Calculated properties

1. the gas-phase dissociative ionization e⁻ + TiH2F → TiHF⁺ + H + 2 e⁻: r²SCAN-D4//ωB97X-D3(BJ) (remark: not checked against measurements) thermochemical threshold energy at 0 K 10.29 eV
2. sinoite (N2OSi2), aluminum dopant on a silicon site (Al(Si)), charge +1, spin 1, about C1 symmetry, nucleus: Al with 1 O at 1.67 Å and 3 N at 1.79 to 1.90 Å, part of the defect, 1.88 Å from the atom with the most spin: DD-PBE0 on HSE06 geometries net spin on the atom (in its Voronoi cell) -0.007 electrons
3. Ir [No. 225], unsupported (110) film with a thickness of 0.68 nm, made, 5 atomic layers, with 9.5 Cl atoms/nm² adsorbed in an ordered layer on the top face: PBEsol on rescaled r²SCAN geometries (remark: not checked against measurements; the adsorbed atoms are so close that they probably repel and overlap) adsorption energy per Cl atom (against ½ Cl2, negative if bound, without zero-point energy) -1.65 eV
4. bare Cu(111), C atom (bonded to 3 H and N; one of 3 alike) of intact adsorbed NMe3, coverage 1.14 per nm²: r²SCAN ΔSCF on r²SCAN+rVV10 geometries (remark: its lab check passed, but had no case like this) core-level C 1s binding energy (from the Fermi level, calibrated to one measured line) 285.70 eV
5. pair of neutral Hf and Pb atoms in vacuum, lowest electronic state found, classical scattering by the repulsive part of the potential, Hf striking Pb at rest, by laboratory energy: scalar-relativistic r²SCAN (remark: not checked against measurements) nuclear stopping cross section (at 186 eV) 550 eV Å², nuclear stopping cross section (at 558 eV) 1070 eV Å², nuclear stopping cross section (at 1861 eV) 2090 eV Å², nuclear stopping cross section (at 5584 eV) 3670 eV Å²
6. gas-phase dissociation TiF4(SMe2) → TiF3(SMe2) + F: r²SCAN-D4//ωB97X-D3(BJ) (remark: not checked against measurements) bond dissociation energy at 0 K 5.84 eV
7. pair of neutral P and Co atoms in vacuum, lowest electronic state found, classical scattering by the repulsive part of the potential, by centre-of-mass energy: scalar-relativistic CCSD(T) (remark: not checked against measurements; less sure, as one determinant describes the pair poorly) momentum-transfer cross section (at 100 eV) 2.84 Å², momentum-transfer cross section (at 300 eV) 1.75 Å², momentum-transfer cross section (at 1000 eV) 0.883 Å², momentum-transfer cross section (at 3000 eV) 0.410 Å²
8. the gas-phase ligand exchange MoO2Cl2 + SiH(CH3)3 → MoH(O)2Cl + SiCl(CH3)3: ωB97X-D3(BJ) activation entropy at 298 K and 1 bar (from separated reactants, singlet path) -171.2 J/(mol K), zero-point contribution to the activation enthalpy (from separated reactants, singlet path) 3.6 kJ/mol
9. PtAl [P213], free-standing 1.71 nm thick (100) film, 14 atomic layers, both faces Al/Pt-terminated and cut 0.92 Å above the next Al/Pt layer, 300 K, current along the less conductive in-plane <100> axis: RPBE on rescaled r²SCAN geometries (remark: not checked against measurements) ballistic conductance per width 4.95 G₀/nm, ballistic conductance per cross-sectional area 0.222 ×10¹⁵ S/m², ratio to the bulk's ballistic conductance per area 0.956, ratio to the bulk's conductivity (at the same constant relaxation time) 0.896
10. gaseous AsFBr2, name: dibromofluoroarsine: ωB97X-D3(BJ) zero-point energy 0.114 eV
11. amorphous form of InGaZnO4, O atom (bonded to 1 In, 1 Ga and 1 Zn; 3.39 Å from the defect) at interstitial H (charge -1; as a hydroxyl; nearest metals Ga at 2.2 Å, Ga at 2.5 Å, Ga at 2.7 Å, Zn at 2.8 Å and In at 3.0 Å): HSE06 on r²SCAN geometries (remark: such values missed their lab check; a learned potential made the glass; metals trap two of the electrons, and in HSE06 such forms are almost never as stable as charge +1; includes a lasting rearrangement of the glass; the sign means little, as η is near 1) quadrupole coupling C_Q of ¹⁷O 2.82 MHz
12. gas-phase reaction Zn(allyl)Cl → ZnCl + allyl: ωB97M-V//PBE0-D3(BJ) (remark: not checked against measurements) bond dissociation enthalpy at 298 K 241.7 kJ/mol, Gibbs energy of reaction at 298 K and 1 bar 198 kJ/mol, Gibbs energy of reaction at 500 K and 1 bar 167 kJ/mol, Gibbs energy of reaction at 700 K and 1 bar 136 kJ/mol
13. titanium silicide TiSi2 [No. 70], unsupported (111) film with a thickness of 1.98 nm, made, with a the shortest axis and c the longest, 32 atomic layers, both faces Si-terminated and cut 0.28 Å above the next Si layer, 300 K, current along [1-10], by projection on atomic spheres: r²SCAN (remark: partly reconstructed from the ideal cut) share of the ballistic conductance (layer 13 from the top, Si) 0.7 %, share of the ballistic conductance (layer 14 from the top, Si) 0.8 %, share of the ballistic conductance (layer 15 from the top, Si) 0.7 %, share of the ballistic conductance (layer 16 from the top, Ti) 6.6 %
14. a single Rh adatom at an A step (with a square microfacet) of Ru(0001): transition-state theory on PBEsol (remark: the same calculation in r2SCAN+rVV10 missed its lab check on barriers) rate per path of descending the step by a hop (25 °C) 0.0013 s⁻¹, rate per path of descending the step by a hop (100 °C) 1.6 s⁻¹, rate per path of descending the step by a hop (250 °C) 5100 s⁻¹, rate per path of descending the step by a hop (400 °C) 450000 s⁻¹
15. reaction Si(SiH3)2(OH)-SiH3 + OH⁻ (Si-Si cleavage, aqueous, Si cluster model), 3 further explicit waters, etchant at 1 mol/L, associative path: r²SCAN-D4/SMD//B3LYP-D4 (remark: this method missed its lab check) Gibbs energy of the reactant complex relative to the separated reactants (25 °C) -21.0 kJ/mol, Gibbs energy of the first transition state relative to the separated reactants (Si-O forms and H transfer, 25 °C) 32.1 kJ/mol, Gibbs energy of the first intermediate relative to the separated reactants (adduct, 25 °C) 9.8 kJ/mol, Gibbs energy of the second transition state relative to the separated reactants (Si-Si breaks, 25 °C) 33.0 kJ/mol, Gibbs energy of the second intermediate relative to the separated reactants (with the bond broken and a new group on the center, 25 °C) 4.8 kJ/mol, Gibbs energy of the third transition state relative to the separated reactants (H transfer, 25 °C) -4.0 kJ/mol
16. F in place of O at the 180° domain wall on (11-20) in R3c LiNbO3, the Y wall, charge +1, defect at (0.25, 0.625, 0.875) of the non-polar parent's rhombohedral cell, one defect per 82 Å² of wall: PBEsol on r²SCAN+rVV10 geometries (remark: not checked against measurements; uncorrected for its images' field, which can attract the wall) barrier for the wall to step through the defect (easier direction) 0.080 eV, barrier for the wall to step through the defect (harder direction) 0.198 eV, highest overall climb for the wall to pass the defect (easier direction) 0.217 eV, highest overall climb for the wall to pass the defect (harder direction) 0.233 eV
17. bare NiSi(010), in the setting Pnma, whose b is the shortest axis, S atom (bonded to H and C, and to Ni of the surface) of intact adsorbed MeSH, coverage 0.89 per nm²: r²SCAN ΔSCF on r²SCAN+rVV10 geometries (remark: its lab check passed, but had no case like this; the thin slab distorts; the surface is metastable, as it has a lower form; at best metastable, as a reacted form is lower) core-level S 2p3/2 binding energy (from the Fermi level, calibrated to one measured line) 163.89 eV
18. the aqueous cleavage of the In-Sb bond of InCl2(H2O)-SbH2 (a cluster model of InSb) by HBr, 3 further explicit waters, etchant at 1 mol/L, its parts already together, an alternative to the lowest path found, a path on which the metal first binds the new group: ωB97M-V/C-PCM//B3LYP-D4 (remark: this method missed its lab check; the metal has fewer neighbors than in many solids, so may react far more easily than its film; the metal may hold too few waters; ωB97M-V's barriers on metals are below measured ones) Gibbs energy barrier at 25 °C (largest rise from the reactants or any minimum reached first) 105.9 kJ/mol
19. unimolecular decomposition AsClBr2⁻ → Cl⁻ + AsBr2 in vacuum: ωB97M-V//ωB97X-D3(BJ) (remark: not checked against measurements) dissociation energy at 0 K 1.48 eV
20. ligand dissociation AlH2(N(CH3)3)* → AlH2* + N(CH3)3* on the Al/Ir-terminated (110) facet of IrAl: RPBE//rev-vdW-DF2 (remark: a bond is so stretched that an adsorbate may be little more than its pieces; only an estimate, as no saddle converged) activation barrier from the adsorbed reactant 0.66 eV
21. Ge–Si bond oxidation in GeH3-SiH3 (SiGe model cluster) by aqueous HO2⁻, 3 further explicit waters, etchant at 1 mol/L, multistep oxidation: LC-ωPBE-D3(BJ)/SMD//B3LYP-D4 (remark: this method missed its lab check; the change with temperature is unreliable; ωB97M-V's barriers for Ge and SiGe are far above those from measured etch rates) log10 of the Eyring rate per bond in s⁻¹ (80 °C, 1 mol/L of etchant) 1.4
22. the gas-phase reaction InEt2 → InEt + Et: ωB97M-V//PBE0-D3(BJ) (remark: not checked against measurements) bond dissociation enthalpy at 298 K 94.6 kJ/mol, Gibbs energy of reaction at 298 K and 1 bar 46 kJ/mol, Gibbs energy of reaction at 500 K and 1 bar 10 kJ/mol, Gibbs energy of reaction at 700 K and 1 bar -25 kJ/mol
23. WC [P-6m2], free-standing 1.77 nm thick (10-10) film, 14 atomic layers, unlike faces with the top one C-terminated, 300 K, current along [0001]: r²SCAN (remark: not checked against measurements; magnetic here, unlike the bulk, perhaps spuriously; functionals differ widely on its moments; another spin state competes) ballistic conductance per width (Fermi level shifted by -0.2 eV) 11.5 G₀/nm, ballistic conductance per width (Fermi level shifted by -0.1 eV) 11.0 G₀/nm, ballistic conductance per width (Fermi level shifted by +0.1 eV) 10.0 G₀/nm, ballistic conductance per width (Fermi level shifted by +0.2 eV) 10.3 G₀/nm
24. polar orthorhombic (Pca21) HfO2 with Mg on 9.38% of the cation sites and compensating vacancies on 4.69% of the O sites, stress-free, one quasi-random Hf29Mg3O61 cell: HSE (remark: not checked against measurements) calculated band gap (counting any defect levels) 5.3 eV
25. wurtzite GaN with Mg on 4.17% of the cation sites and Nb on 2.08% of the cation sites, stress-free, one quasi-random Ga45Mg2NbN48 cell: r²SCAN+rVV10 effective coordination number of N 4.0, mean bond length of N 1.949 Å
26. amorphous In-Ga-Zn oxide (In:Ga:Zn = 2:3:1), O atom (bonded to 2 Ga and 1 Zn; 2.94 Å from the defect) at interstitial H (charge -1; as a hydroxyl; nearest metals Ga at 2.3 Å, Ga at 2.4 Å, Ga at 2.5 Å, In at 2.5 Å and In at 2.8 Å): HSE06 on r²SCAN geometries (remark: such values missed their lab check; a learned potential made the glass; it may ionize in a larger cell; metals trap two of the electrons, and in HSE06 such forms are almost never as stable as charge +1) quadrupole coupling C_Q of ¹⁷O 4.40 MHz
27. Pca21-phase HfO2 in which Zr fills adjacent cation planes normal to a in turn, on 50% of the cation sites, stress-free, Hf16Zr16O64 cell, single domain, axis 1 the long one and 3 along the polarization as counted from fluorite: r²SCAN (remark: not checked against measurements) piezoelectric constant d33 -1.8 pm/V, piezoelectric constant d31 -3.6 pm/V, piezoelectric constant d32 -2.3 pm/V, piezoelectric constant d15 -3.3 pm/V, piezoelectric constant d24 7.4 pm/V, piezoelectric constant d33,f of a clamped film (along c) -3.51 pm/V
28. polar Pca2₁ phase of HfO2 with 12.5 cat.% Nb and N on 6.25% of anion sites, stress-free, one quasi-random Hf28Nb4O60N4 cell, uniform polarization reversal through the tetragonal structure: r²SCAN+rVV10 (remark: the tetragonal structure is distorted) volume per cation site (at the transition state) 33.19 Å³, calculated band gap (at the transition state) 3.0 eV
29. amorphous In-Ga-Zn-O (In:Ga:Zn = 1:1:2), O atom (bonded to 2 In and 2 Zn; 3.87 Å from the defect) at an O vacancy holding one H (charge +1; as H on metal; the missing O was bonded to 3 In and 1 Zn; nearest metals Zn at 1.9 Å, In at 2.2 Å, In at 2.3 Å, In at 2.7 Å and Zn at 3.6 Å): LAK on r²SCAN geometries (remark: such values missed their lab check; a learned potential made the glass; includes a lasting rearrangement of the glass) quadrupole coupling C_Q of ¹⁷O 1.74 MHz
30. the aqueous equilibrium [Cu(H2O)6]²⁺ + I⁻ ⇌ [CuI(H2O)4]⁺ + 2 H2O: ωB97M-V/SMD//B3LYP-D4 with no outer waters (remark: this method missed its lab check; the method's mean absolute error on like measurements is 8.1 log units) log10 of the binding constant at 25 °C 6.4, standard Gibbs energy of reaction at 25 °C -36.4 kJ/mol
31. aqueous equilibrium [TiO(H2O)5]²⁺ + NO3⁻ + H⁺ ⇌ [Ti(NO3)(OH)(H2O)4]²⁺ + H2O, ligand, in any protonation state: nitrate: r²SCAN-D4/SMD//B3LYP-D4 with no outer waters and a literature proton hydration energy (remark: not checked against measurements, and ωB97M-V/SMD's mean absolute error on binding constants is 8.1 log units) log10 of the equilibrium constant at 25 °C -3.4
32. pair of neutral Al and As atoms in vacuum, lowest electronic state found, relative to the separate atoms: scalar-relativistic r²SCAN (remark: not checked against measurements) interaction energy (0.5 Å apart) 862.6 eV, interaction energy (0.6 Å apart) 500.2 eV, interaction energy (0.7 Å apart) 288.0 eV, interaction energy (0.8 Å apart) 170.6 eV, interaction energy (0.9 Å apart) 105.8 eV, interaction energy (1 Å apart) 68.39 eV